Relaxed structures from a DFT study of these cases:
- an O vacancy with added 2 H near the interface of HfO2/SiO2 on Si0.75Ge0.25(001) strained to Si
- an O vacancy near the interface of HfO2/SiO2 on Si0.75Ge0.25(001) strained to Si

They can include metastable forms and reference structures, such as a clean host or a free molecule. Learned potentials proposed many of the starting structures, and made any amorphous part.

A periodic cell (Ge22H6Hf33O129Si100), relaxed in r2SCAN:
290
Lattice="10.8885 0 0 0 10.8885 0 1.0626 -0.3853 38.1647" pbc="T T T"
O 2.826 2.774 0.087
O 8.292 8.147 0.133
Si 4.033 3.869 0.234
Si 9.461 9.279 0.21
Si 1.577 1.758 0.334
Si 1.98 7.065 0.302
Si 4.046 9.4 0.289
Si 7.188 6.99 0.407
Si 7.485 1.811 0.495
Si 9.121 3.583 0.493
Si 0.223 8.143 1.51
Ge 2.803 0.065 1.554
Si 8.494 0.059 1.642
Si 5.657 2.779 1.619
Si 3.05 5.513 1.647
Ge 5.567 8.189 1.633
Ge 8.28 5.399 1.744
Ge 10.935 2.764 1.767
Si 4.27 1.384 2.949
Ge 1.534 4.22 3.003
Si 9.784 6.799 2.972
Si 1.494 9.53 2.981
Ge 6.996 9.623 2.975
Si 6.891 4.1 3.144
Si 4.313 6.817 3.116
Si 9.743 1.306 3.179
Si 5.588 0.047 4.381
Ge 2.904 2.744 4.366
Si 8.321 2.721 4.435
Si 0.177 5.514 4.442
Si 2.888 8.206 4.378
Ge 8.375 8.169 4.356
Si 0.228 -0.034 4.476
Si 5.623 5.482 4.522
Si 1.557 1.376 5.813
Si 6.949 1.375 5.76
Si 4.228 4.115 5.792
Si 9.707 4.105 5.788
Si 7.012 6.841 5.832
Si 1.541 6.859 5.764
Si 9.708 9.534 5.782
Si 4.258 9.556 5.778
Ge 5.582 2.726 7.147
Si 2.934 0.048 7.172
Ge 8.318 0.009 7.152
Si 11.065 2.74 7.172
Ge 2.874 5.484 7.175
Si 8.38 5.482 7.177
Si 5.626 8.201 7.179
Ge 11.043 8.163 7.168
Si 9.7 1.377 8.537
Ge 6.965 4.129 8.544
Si 4.259 1.381 8.586
Si 1.51 4.109 8.568
Si 4.283 6.824 8.557
Si 9.695 6.822 8.592
Si 6.966 9.545 8.585
Ge 1.541 9.571 8.554
Si 11.004 0.007 9.918
Si 2.919 2.788 9.916
Si 11.062 5.479 9.947
Si 5.629 0.036 9.952
Ge 8.314 2.705 9.957
Si 5.599 5.472 9.955
Ge 2.929 8.175 9.973
Si 8.334 8.191 9.951
Si 1.528 1.383 11.148
Si 9.658 4.149 11.258
Si 6.955 6.836 11.291
Si 4.314 9.568 11.323
Si 6.94 1.354 11.404
Si 4.275 4.115 11.372
Si 1.529 6.813 11.355
Si 9.667 9.55 11.364
Ge 11.036 2.717 12.49
Ge 2.868 0.064 12.58
Si 2.948 5.529 12.727
Ge 8.287 5.469 12.7
Si 11.062 8.191 12.713
Si 8.288 -0.012 12.782
Si 5.601 2.728 12.796
Ge 5.667 8.204 12.752
Ge 1.54 4.049 13.907
Si 9.72 1.399 13.956
Si 1.55 9.583 14.019
Si 4.222 1.308 14.106
Si 9.706 6.836 14.075
Si 6.936 4.108 14.185
Si 4.224 6.924 14.182
Ge 7.019 9.532 14.364
Si 10.894 5.21 15.228
Si 11.245 0.248 15.291
Si 2.559 2.443 15.276
Si 8.684 2.979 15.313
Si 3.254 8.744 15.41
Si 5.032 10.412 15.423
Si 5.817 5.779 15.468
Si 8.245 7.832 15.636
O 1.462 1.353 15.83
O 9.787 4.11 15.806
O 7.041 6.769 15.924
H 0.784 5.823 16.326
H 10.609 10.53 16.49
O 3.044 3.258 16.594
O 8.195 2.176 16.657
H 5.278 -0.044 16.829
O 5.088 5.417 16.884
O 2.633 8.487 16.922
O 8.936 8.082 17.114
O 6.485 3.551 18.013
Si 7.87 2.718 18.149
Si 2.598 3.343 18.145
O 10.083 5.923 18.161
O 1.078 3.951 18.257
Si 5.316 4.639 18.275
O 11.245 8.304 18.342
Si 9.835 7.516 18.352
Si 1.939 8.676 18.381
O 9.229 3.484 18.646
O 2.7 1.869 18.775
O 3.837 4.187 18.8
Si 10.515 4.491 18.811
O 2.118 10.203 18.891
O 7.461 1.517 19.13
H 2.625 7.766 19.306
O 5.957 5.553 19.452
Si 2.124 0.705 19.717
O 9.043 7.751 19.779
O 0.596 1.168 20.048
O 6.664 10.085 20.145
Si 7.535 0.559 20.417
O 10.733 4.738 20.384
O 9.126 0.252 20.608
Si 6.398 5.182 20.968
O 2.971 0.576 21.082
Si 10.407 1.003 21.215
O 7.842 4.527 21.248
Si 9.223 7.99 21.377
Hf 6.017 8.806 21.478
O 5.297 4.153 21.607
O 6.396 6.661 21.663
O 10.4 8.946 21.737
O 7.078 1.224 21.809
O 3.271 5.757 21.83
O 10.064 2.406 22.039
Hf 9.73 4.452 21.992
O 4.166 8.235 22.051
O 9.339 6.577 22.23
O 7.881 8.572 22.203
O 1.57 7.696 22.313
O 2.865 3.143 22.35
Si 3.905 4.365 22.366
O 11.041 0.266 22.515
Si 3.034 7.185 22.536
O 5.413 10.278 22.747
Hf 3.168 1.035 22.987
O 11.304 4.809 23.309
Hf 0.707 9.228 23.295
Hf 7.6 6.634 23.484
O 2.596 9.949 23.469
Hf 6.594 0.855 23.701
O 4.925 1.969 23.761
O 1.594 1.811 23.903
O 3.854 4.606 24.021
O 6.485 5.012 23.983
Hf 10.445 1.535 24.121
O 8.874 4.864 24.108
O 8.422 1.99 24.158
O 3.364 7.208 24.211
O 5.899 7.618 24.197
Hf 1.858 3.827 24.34
Hf 4.457 9.191 24.291
O 11.474 7.823 24.824
Hf 10.442 6.027 24.898
O 8.741 7.447 24.946
O 10.643 10.6 24.904
Hf 5.057 5.928 25.148
O 6.231 10.151 25.061
O 3.728 0.346 25.22
Hf 7.517 3.61 25.175
O 11.008 3.074 25.424
O 1.393 5.479 25.631
O 6.602 1.673 25.715
Hf 4.561 2.204 25.899
O 2.731 3.006 26.063
O 5.604 4.016 26.093
Hf 2.17 7.315 26.174
O 3.729 8.773 26.193
O 6.71 6.274 26.489
O 3.773 6.023 26.671
O 8.613 9.764 26.687
O 9.798 5.991 26.77
Hf 6.829 -0.247 26.925
Hf 8.309 7.583 26.944
O 1.464 0.772 27.012
O 1.291 9.116 27.031
Hf 10.53 10.416 26.956
O 8.008 3.757 27.069
Hf 3.03 10.472 27.066
O 9.931 1.449 27.198
Hf 0.945 2.711 27.319
O 4.706 0.88 27.517
O 6.502 8.814 27.722
Hf 6.519 4.912 28.054
O 1.955 6.899 28.234
O 9.985 7.941 28.181
O 7.276 1.129 28.36
O 10.399 3.911 28.365
Hf 8.885 2.493 28.543
O 2.249 3.784 28.48
O 4.914 3.657 28.604
Hf 3.386 5.465 28.654
O 8.032 6.17 28.71
Hf 9.963 5.851 28.914
O 5.231 6.38 29.012
O 2.779 9.719 29.028
O 10.626 10.329 29.038
Hf 0.842 8.507 29.142
Hf 5.606 1.874 29.37
O 0.926 1.862 29.509
O 7.303 3.466 29.566
Hf 5.767 8.322 29.551
O 5.416 10.482 29.827
O 3.733 1.504 30.055
O 11.075 6.933 30.277
O 9.283 1.879 30.438
Hf 2.358 2.964 30.362
O 2.91 5.106 30.54
O 7.383 8.197 30.528
Hf 10.902 0.486 30.748
Hf 3.612 10.359 30.683
O 9.537 4.666 30.895
O 4.403 8.465 31.05
O 0.923 9.357 31.05
O 5.85 2.504 31.401
Hf 7.93 3.241 31.557
O 1.949 0.854 31.76
O 1.053 3.686 31.811
Si 10.574 4.501 32.114
Si 7.709 8.398 32.098
O 3.498 3.375 32.232
O 7.07 4.925 32.229
Hf 11.162 7.866 32.305
O 9.88 0.087 32.438
O 2.389 7.209 32.42
O 9.169 7.835 32.363
O 7.46 9.946 32.468
Hf 2.511 5.18 32.618
Si 4.83 2.598 32.676
O 7.803 1.699 32.786
O 11.231 5.81 32.784
O 6.495 7.586 32.913
O 3.211 9.834 32.861
O 4.261 1.113 33.045
Si 8.405 0.24 33.08
O 4.717 5.938 33.094
Hf 4.05 7.947 33.122
Si 2.747 0.473 33.15
O 9.747 3.583 33.21
Si 6.367 5.932 33.244
O 5.433 3.32 34.009
O 11.188 8.72 34.095
O 1.917 0.777 34.464
O 2.432 5.183 34.58
O 8.254 0.057 34.704
O 7.174 5.831 34.659
Si 9.966 3.429 34.874
O 3.408 7.595 34.977
O 11.494 2.881 35.209
O 8.773 2.501 35.411
O 9.626 4.909 35.415
O 9.247 7.463 35.398
O 3.475 2.539 35.483
Si 5.101 2.794 35.535
Si 10.746 8.132 35.525
Si 1.942 1.959 35.585
Si 8.477 6.054 35.615
Si 2.428 6.435 35.602
Si 7.791 1.233 35.711
O 6.179 1.559 35.663
O 11.809 6.967 35.879
O 5.432 3.784 36.791
O 10.802 9.203 36.777
O 1.841 1.269 37.047
O 2.83 5.859 37.072
O 7.86 5.976 37.116
O 8.108 0.77 37.217
H 5.759 9.592 37.248
H 10.678 3.634 37.339
O 3.993 7.919 37.978

A periodic cell (Ge22H6Hf33O129Si100), relaxed in r2SCAN:
290
Lattice="10.8885 0 0 0 10.8885 0 1.0626 -0.3853 38.1647" pbc="T T T"
O 2.83 2.763 0.077
O 8.297 8.135 0.125
Si 4.036 3.859 0.229
Si 9.464 9.269 0.206
Si 1.581 1.747 0.329
Si 1.983 7.055 0.299
Si 4.051 9.389 0.286
Si 7.192 6.98 0.403
Si 7.487 1.8 0.492
Si 9.124 3.571 0.489
Ge 2.807 0.054 1.549
Si 0.226 8.133 1.507
Si 8.497 0.048 1.639
Si 5.659 2.768 1.615
Si 3.053 5.502 1.643
Ge 5.571 8.177 1.63
Ge 8.284 5.388 1.739
Ge 0.05 2.752 1.762
Si 4.273 1.372 2.946
Ge 1.537 4.207 3
Si 9.787 6.787 2.969
Si 1.499 9.519 2.978
Ge 7 9.61 2.973
Si 6.895 4.089 3.14
Si 4.317 6.804 3.112
Si 9.748 1.294 3.175
Si 5.591 0.035 4.378
Ge 2.907 2.731 4.364
Si 8.325 2.71 4.431
Si 0.18 5.501 4.439
Si 2.892 8.195 4.375
Ge 8.379 8.157 4.355
Si 0.233 -0.045 4.473
Si 5.627 5.47 4.519
Si 1.562 1.363 5.814
Si 6.953 1.363 5.756
Si 4.231 4.103 5.789
Si 9.71 4.093 5.786
Si 1.544 6.847 5.759
Si 7.016 6.828 5.832
Si 4.262 9.543 5.776
Si 9.713 9.523 5.779
Ge 8.322 -0.003 7.149
Ge 5.585 2.712 7.142
Si 2.939 0.033 7.175
Si 11.068 2.728 7.171
Ge 2.878 5.474 7.171
Si 8.385 5.47 7.177
Ge 11.047 8.15 7.164
Si 5.63 8.19 7.178
Si 9.703 1.364 8.536
Ge 6.966 4.115 8.54
Si 4.27 1.365 8.586
Si 1.513 4.1 8.564
Si 4.286 6.813 8.557
Si 9.7 6.81 8.593
Si 6.973 9.533 8.582
Ge 1.544 9.553 8.554
Si 11.005 -0.012 9.915
Si 2.925 2.777 9.904
Si 11.067 5.468 9.948
Si 5.643 0.021 9.957
Ge 8.313 2.694 9.953
Si 5.603 5.461 9.952
Ge 2.933 8.16 9.979
Si 8.341 8.182 9.951
Si 1.536 1.37 11.13
Si 9.655 4.138 11.253
Si 6.96 6.826 11.288
Si 4.321 9.557 11.324
Si 6.961 1.335 11.415
Si 4.279 4.099 11.364
Si 1.529 6.8 11.367
Si 9.672 9.536 11.372
Ge 11.007 2.666 12.465
Ge 2.85 0.041 12.571
Si 2.954 5.504 12.729
Ge 8.293 5.462 12.699
Si 11.078 8.193 12.728
Si 8.323 -0.011 12.807
Si 5.613 2.72 12.786
Ge 5.669 8.189 12.751
Ge 1.491 4.024 13.867
Si 9.814 1.333 14.011
Si 1.494 9.648 14.042
Si 4.233 1.282 14.079
Si 9.706 6.834 14.078
Si 6.951 4.088 14.18
Si 4.218 6.91 14.181
Ge 7.023 9.521 14.36
Si 2.595 2.47 15.217
Si 10.881 5.194 15.228
Si 8.707 2.938 15.293
Si 3.219 8.741 15.377
Si 5.023 10.387 15.411
Si 11.021 -0.01 15.545
Si 5.816 5.758 15.464
Si 8.235 7.821 15.642
O 9.787 4.089 15.811
O 7.033 6.751 15.928
O 1.529 1.283 15.96
H 0.796 5.787 16.319
O 8.189 2.16 16.642
O 3.026 3.289 16.556
H 5.251 -0.056 16.819
H 1.795 1.146 16.89
O 5.084 5.379 16.882
O 2.629 8.477 16.908
O 8.91 8.06 17.128
O 6.504 3.535 18.026
Si 7.885 2.69 18.136
Si 2.593 3.356 18.113
O 10.056 5.902 18.158
O 1.085 3.966 18.255
Si 5.33 4.612 18.272
Si 9.819 7.498 18.352
O 11.242 8.258 18.354
Si 1.925 8.657 18.359
O 2.604 1.807 18.606
O 9.247 3.446 18.642
O 3.856 4.115 18.802
Si 10.506 4.482 18.808
O 2.082 10.196 18.868
O 7.472 1.489 19.114
H 2.637 7.777 19.296
O 5.941 5.54 19.451
Si 2.107 0.7 19.687
O 9.038 7.737 19.786
O 0.597 1.19 20.043
O 6.675 10.067 20.139
Si 7.544 0.542 20.407
O 10.733 4.727 20.38
O 9.136 0.241 20.607
O 3.002 0.628 21.019
Si 6.398 5.172 20.964
Si 10.409 1.003 21.212
O 7.844 4.517 21.236
Si 9.221 7.981 21.38
Hf 6.021 8.793 21.47
O 5.299 4.142 21.606
O 6.4 6.65 21.657
O 10.392 8.943 21.745
O 7.084 1.213 21.796
O 3.276 5.753 21.819
O 10.063 2.401 22.039
Hf 9.729 4.447 21.99
O 4.167 8.229 22.036
O 9.341 6.569 22.233
O 7.88 8.561 22.207
O 2.86 3.144 22.334
O 1.571 7.693 22.301
Si 3.905 4.362 22.359
O 11.064 0.266 22.5
Si 3.035 7.181 22.525
O 5.416 10.271 22.733
Hf 3.17 1.038 22.955
O 11.304 4.803 23.304
Hf 0.712 9.225 23.287
O 2.604 9.956 23.429
Hf 7.599 6.63 23.484
Hf 6.595 0.848 23.688
O 4.918 1.957 23.742
O 1.605 1.807 23.893
O 3.853 4.6 24.014
O 6.485 5.005 23.976
Hf 10.452 1.53 24.115
O 8.874 4.856 24.104
O 8.426 1.979 24.153
O 3.363 7.205 24.2
O 5.897 7.613 24.19
Hf 1.859 3.823 24.335
Hf 4.456 9.191 24.28
O 11.478 7.819 24.816
Hf 10.442 6.024 24.89
O 8.743 7.443 24.942
O 10.65 10.594 24.893
O 6.232 10.146 25.048
Hf 5.057 5.923 25.142
O 3.727 0.333 25.209
Hf 7.516 3.601 25.169
O 11.011 3.064 25.416
O 1.392 5.473 25.624
O 6.598 1.668 25.699
Hf 4.558 2.194 25.884
O 2.731 3.001 26.057
O 5.602 4.007 26.085
Hf 2.17 7.309 26.169
O 3.728 8.768 26.181
O 6.711 6.267 26.48
O 3.773 6.018 26.663
O 8.614 9.759 26.677
O 9.801 5.986 26.764
Hf 6.831 -0.254 26.914
Hf 8.311 7.577 26.94
Hf 10.533 10.41 26.949
O 1.466 0.765 27.004
O 1.292 9.11 27.024
O 8.008 3.75 27.061
Hf 3.031 10.465 27.06
O 9.933 1.442 27.19
Hf 0.948 2.704 27.316
O 4.705 0.877 27.505
O 6.503 8.81 27.713
Hf 6.52 4.906 28.048
O 1.957 6.894 28.227
O 9.985 7.935 28.175
O 7.276 1.124 28.346
O 10.399 3.904 28.357
Hf 8.886 2.486 28.535
O 2.25 3.779 28.474
O 4.915 3.655 28.602
Hf 3.389 5.459 28.649
O 8.033 6.164 28.702
Hf 9.965 5.844 28.909
O 5.234 6.377 29.003
O 2.781 9.713 29.021
O 10.629 10.323 29.029
Hf 0.844 8.501 29.136
Hf 5.607 1.869 29.362
O 0.929 1.857 29.5
Hf 5.769 8.319 29.544
O 7.306 3.459 29.558
O 5.418 10.478 29.818
O 3.734 1.499 30.046
O 11.077 6.926 30.269
O 9.285 1.871 30.428
Hf 2.36 2.958 30.356
O 2.911 5.101 30.534
O 7.385 8.191 30.521
Hf 10.904 0.479 30.742
Hf 3.614 10.354 30.676
O 9.541 4.659 30.887
O 4.406 8.461 31.043
O 0.922 9.351 31.043
O 5.852 2.498 31.393
Hf 7.932 3.234 31.552
O 1.95 0.848 31.752
O 1.055 3.679 31.805
Si 10.576 4.495 32.109
Si 7.711 8.391 32.091
O 3.501 3.368 32.224
O 7.071 4.918 32.221
Hf 11.164 7.86 32.301
O 9.882 0.081 32.43
O 2.392 7.203 32.413
O 9.172 7.828 32.354
O 7.463 9.939 32.461
Hf 2.514 5.174 32.614
Si 4.833 2.591 32.669
O 7.805 1.692 32.777
O 11.233 5.803 32.777
O 6.498 7.579 32.905
O 3.211 9.827 32.853
O 4.263 1.105 33.033
Si 8.407 0.233 33.074
Si 2.748 0.466 33.143
O 4.72 5.932 33.088
Hf 4.051 7.94 33.118
O 9.748 3.577 33.203
Si 6.37 5.925 33.238
O 5.435 3.311 34.003
O 11.188 8.713 34.09
O 1.918 0.771 34.456
O 2.435 5.177 34.574
O 8.257 0.051 34.697
O 7.176 5.824 34.652
Si 9.968 3.422 34.869
O 3.41 7.588 34.971
O 11.496 2.873 35.201
O 8.775 2.493 35.403
O 9.628 4.902 35.407
O 9.249 7.456 35.39
O 3.477 2.53 35.473
Si 5.104 2.785 35.53
Si 10.747 8.125 35.52
Si 1.944 1.951 35.58
Si 8.479 6.047 35.611
Si 2.43 6.427 35.598
Si 7.794 1.225 35.707
O 6.181 1.55 35.655
O 11.811 6.959 35.87
O 5.435 3.775 36.785
O 10.805 9.195 36.772
O 1.844 1.259 37.04
O 2.832 5.851 37.067
O 7.863 5.968 37.11
O 8.112 0.762 37.211
H 5.763 9.579 37.243
H 10.678 3.62 37.333
O 3.998 7.907 37.973

A periodic cell (Ge22H6Hf33O129Si100, charge +1, net moment 1 μB), relaxed in r2SCAN:
290
Lattice="10.8885 0 0 0 10.8885 0 1.0626 -0.3853 38.1647" pbc="T T T"
O 2.827 2.778 0.111
Si 4.034 3.873 0.221
O 8.296 8.149 0.157
Si 9.464 9.282 0.196
Si 1.575 1.762 0.324
Si 1.983 7.064 0.285
Si 4.052 9.405 0.278
Si 7.192 6.989 0.396
Si 7.487 1.813 0.479
Si 9.126 3.586 0.48
Si 0.229 8.147 1.504
Ge 2.806 0.067 1.553
Si 8.497 0.064 1.638
Si 5.662 2.783 1.614
Si 3.051 5.516 1.645
Ge 5.57 8.192 1.633
Ge 8.285 5.396 1.744
Ge 10.933 2.767 1.771
Si 4.273 1.387 2.937
Ge 1.536 4.222 2.993
Si 9.789 6.801 2.958
Si 1.496 9.532 2.976
Ge 6.999 9.626 2.964
Si 6.893 4.101 3.14
Si 4.313 6.82 3.109
Si 9.741 1.308 3.176
Si 5.589 0.05 4.384
Ge 2.906 2.745 4.37
Si 8.321 2.724 4.439
Si 0.174 5.513 4.445
Si 2.888 8.209 4.379
Ge 8.378 8.169 4.357
Si 0.23 -0.032 4.475
Si 5.624 5.484 4.52
Si 1.557 1.377 5.81
Si 6.95 1.375 5.758
Si 4.231 4.117 5.787
Si 9.707 4.105 5.788
Si 7.013 6.842 5.827
Si 1.542 6.858 5.757
Si 9.711 9.535 5.777
Si 4.259 9.557 5.774
Si 2.934 0.049 7.175
Ge 8.318 0.007 7.159
Ge 5.583 2.726 7.156
Si 11.066 2.742 7.177
Ge 2.874 5.482 7.182
Si 8.38 5.483 7.181
Si 5.627 8.203 7.181
Ge 11.044 8.163 7.174
Si 9.7 1.377 8.535
Ge 6.966 4.13 8.544
Si 4.258 1.38 8.588
Si 1.51 4.108 8.571
Si 4.285 6.825 8.554
Si 9.694 6.821 8.593
Si 6.966 9.544 8.587
Ge 1.542 9.571 8.552
Si 11.003 0.005 9.927
Si 2.919 2.787 9.925
Si 5.629 0.036 9.958
Ge 8.313 2.703 9.969
Si 5.598 5.471 9.965
Si 11.063 5.479 9.953
Ge 2.929 8.174 9.981
Si 8.334 8.19 9.958
Si 1.528 1.379 11.151
Si 9.658 4.149 11.26
Si 6.956 6.836 11.294
Si 4.316 9.565 11.324
Si 6.938 1.352 11.409
Si 4.274 4.113 11.377
Si 1.528 6.813 11.359
Si 9.666 9.549 11.368
Ge 11.036 2.713 12.505
Ge 2.866 0.06 12.595
Si 2.948 5.529 12.735
Ge 8.284 5.466 12.716
Si 11.062 8.189 12.722
Si 8.285 -0.015 12.79
Si 5.601 2.728 12.806
Ge 5.668 8.203 12.766
Ge 1.539 4.052 13.91
Si 9.716 1.394 13.96
Si 1.548 9.579 14.028
Si 4.221 1.307 14.112
Si 9.706 6.834 14.079
Si 6.934 4.105 14.195
Si 4.219 6.925 14.188
Ge 7.018 9.532 14.371
Si 10.895 5.21 15.243
Si 11.239 0.245 15.304
Si 2.555 2.445 15.289
Si 8.682 2.973 15.328
Si 3.251 8.742 15.427
Si 5.033 10.416 15.435
Si 5.811 5.777 15.482
Si 8.247 7.829 15.65
O 1.456 1.354 15.825
O 9.788 4.106 15.797
O 7.04 6.767 15.915
H 0.79 5.824 16.333
H 10.603 10.528 16.501
O 3.039 3.264 16.596
O 8.195 2.167 16.662
H 5.288 -0.037 16.838
O 5.078 5.425 16.891
O 2.636 8.483 16.931
O 8.938 8.08 17.116
O 6.484 3.558 17.983
Si 7.864 2.719 18.157
Si 2.594 3.341 18.155
O 10.083 5.92 18.15
O 1.074 3.951 18.253
Si 5.315 4.638 18.282
O 11.244 8.302 18.332
Si 9.836 7.511 18.361
Si 1.937 8.673 18.396
O 9.226 3.485 18.637
O 2.696 1.861 18.764
O 3.837 4.182 18.801
Si 10.512 4.491 18.818
O 2.116 10.202 18.89
O 7.441 1.526 19.134
H 2.621 7.757 19.315
O 5.964 5.547 19.451
Si 2.123 0.704 19.723
O 9.041 7.747 19.778
O 0.596 1.169 20.046
O 6.661 10.085 20.141
Si 7.53 0.558 20.419
O 10.731 4.744 20.384
O 9.125 0.259 20.587
Si 6.402 5.183 20.973
O 2.976 0.576 21.08
Si 10.403 1.005 21.211
O 7.845 4.523 21.24
Si 9.223 7.992 21.379
Hf 6.016 8.81 21.484
O 5.299 4.153 21.605
O 6.402 6.664 21.659
O 10.406 8.945 21.721
O 7.082 1.219 21.812
O 3.273 5.756 21.826
O 10.061 2.409 22.032
Hf 9.729 4.452 22
O 4.165 8.234 22.039
O 9.338 6.579 22.229
O 7.885 8.578 22.203
O 2.868 3.141 22.347
O 1.571 7.696 22.306
Si 3.906 4.365 22.365
O 11.03 0.264 22.511
Si 3.034 7.184 22.532
O 5.407 10.283 22.748
Hf 3.172 1.036 22.99
O 11.306 4.811 23.306
Hf 0.707 9.227 23.289
Hf 7.601 6.64 23.487
O 2.593 9.949 23.464
Hf 6.594 0.855 23.706
O 4.926 1.972 23.763
O 1.592 1.81 23.897
O 3.854 4.607 24.019
O 6.486 5.016 23.98
Hf 10.444 1.534 24.119
O 8.875 4.864 24.103
O 8.421 1.993 24.157
O 3.364 7.21 24.207
O 5.899 7.622 24.191
Hf 1.859 3.827 24.338
Hf 4.454 9.193 24.292
O 11.475 7.822 24.819
Hf 10.443 6.027 24.897
O 8.744 7.449 24.945
O 10.644 10.6 24.901
Hf 5.056 5.931 25.145
O 6.229 10.151 25.061
O 3.727 0.346 25.216
Hf 7.517 3.611 25.173
O 11.007 3.075 25.42
O 1.394 5.478 25.629
O 6.603 1.673 25.717
Hf 4.561 2.207 25.899
O 2.729 3.006 26.06
O 5.604 4.018 26.089
Hf 2.168 7.316 26.171
O 3.728 8.774 26.192
O 6.71 6.275 26.485
O 3.773 6.025 26.669
O 8.612 9.763 26.685
O 9.797 5.989 26.769
Hf 6.829 -0.249 26.925
Hf 8.308 7.584 26.943
O 1.462 0.774 27.012
O 1.289 9.116 27.027
Hf 10.529 10.418 26.951
O 8.007 3.757 27.068
Hf 3.028 10.474 27.063
O 9.93 1.45 27.194
Hf 0.943 2.712 27.314
O 4.703 0.881 27.516
O 6.504 8.81 27.721
Hf 6.517 4.913 28.05
O 1.95 6.896 28.231
O 9.984 7.939 28.18
O 7.275 1.126 28.36
O 10.397 3.909 28.366
Hf 8.882 2.492 28.538
O 2.247 3.782 28.479
O 4.911 3.654 28.599
Hf 3.383 5.464 28.648
O 8.03 6.168 28.708
Hf 9.961 5.851 28.909
O 5.229 6.378 29.01
O 2.777 9.715 29.023
O 10.625 10.328 29.036
Hf 0.841 8.507 29.136
Hf 5.603 1.872 29.364
O 0.924 1.861 29.51
Hf 5.768 8.319 29.547
O 7.3 3.464 29.564
O 5.411 10.475 29.822
O 3.732 1.501 30.059
O 11.071 6.935 30.279
O 9.278 1.877 30.438
Hf 2.357 2.961 30.358
O 2.908 5.107 30.538
O 7.383 8.195 30.528
Hf 10.899 0.485 30.744
Hf 3.608 10.355 30.676
O 9.534 4.662 30.897
O 0.927 9.358 31.047
O 4.402 8.461 31.05
O 5.852 2.498 31.401
Hf 7.928 3.237 31.55
O 1.948 0.854 31.763
O 1.053 3.686 31.811
Si 10.574 4.501 32.112
Si 7.707 8.4 32.096
O 3.499 3.375 32.231
O 7.071 4.922 32.232
Hf 11.159 7.864 32.291
O 9.88 0.084 32.438
O 2.387 7.209 32.42
O 9.167 7.84 32.371
O 7.456 9.948 32.468
Hf 2.509 5.181 32.607
Si 4.829 2.597 32.67
O 7.806 1.704 32.797
O 11.229 5.81 32.784
O 6.495 7.586 32.914
O 3.215 9.834 32.863
Si 8.405 0.24 33.075
Si 2.748 0.472 33.148
O 4.26 1.119 33.06
O 4.717 5.937 33.096
Hf 4.051 7.947 33.111
O 9.753 3.582 33.214
Si 6.366 5.933 33.239
O 5.432 3.322 34.007
O 11.196 8.714 34.093
O 1.919 0.776 34.467
O 2.427 5.179 34.577
O 8.256 0.055 34.703
O 7.173 5.832 34.659
Si 9.968 3.429 34.869
O 3.411 7.596 34.979
O 11.494 2.882 35.221
O 8.781 2.501 35.425
O 9.628 4.906 35.424
O 9.251 7.462 35.409
O 3.476 2.539 35.5
Si 5.102 2.794 35.525
Si 10.752 8.128 35.515
Si 1.943 1.961 35.578
Si 8.479 6.052 35.605
Si 2.43 6.434 35.589
Si 7.794 1.233 35.701
O 6.181 1.564 35.671
O 11.815 6.971 35.898
O 5.431 3.785 36.789
O 10.8 9.205 36.773
O 1.839 1.273 37.049
O 2.837 5.856 37.066
O 7.863 5.977 37.114
O 8.105 0.765 37.214
H 5.765 9.598 37.239
H 10.701 3.655 37.34
O 4 7.92 37.984
